First-principles data

diffusion of the pair of substitutional As and a vacancy on Si sites along the (113) twin boundary in C54 TiSi2, with a the shortest axis and c the longest; RPBE (remark: not checked against measurements); segregation energy from the same defect in bulk TiSi2 (negative if bound): -1.70 eV